## CoSi2 (space group Fm-3m), free-standing 2.45 nm thick (111) film, 24 atomic layers, both faces Si-terminated and cut 0.77 Å above the next Co layer, 300 K, current along [1-21]
PBEsol on rescaled r2SCAN geometries results
remark: not checked against measurements
ballistic Landauer conductance per unit width at μ − EF = -0.2 eV: 26.0 G₀/nm
ballistic Landauer conductance per unit width at μ − EF = -0.1 eV: 24.0 G₀/nm
ballistic Landauer conductance per unit width at μ − EF = +0.1 eV: 23.2 G₀/nm
ballistic Landauer conductance per unit width at μ − EF = +0.2 eV: 20.7 G₀/nm

## Al-substituted rutile TiO2 (8-f.u. supercell, 2 Al_Ti, 1 oxygen vacancy), film orientation: (001), biaxial strain: -2%, space group: Cm, configuration: lowest in energy found, axes: ideal rutile cell with a ≤ b
PBEsol results
remark: the same calculation in r2SCAN+rVV10 missed its lab check; r2SCAN+rVV10 missed a lab check of how strain shifts anatase's soft mode; undoped rutile TiO2 comes out much too soft
soft-mode frequency ωs in the a direction: 263 cm⁻¹
b-axis soft-mode frequency: 263 cm⁻¹
soft-mode frequency (E ∥ c): 122 cm⁻¹
soft-mode share of the a-axis lattice permittivity: 0.12
fractional soft-mode contribution to ε_ion along b: 0.12
relative contribution of the soft mode to the lattice dielectric constant along c: 0.18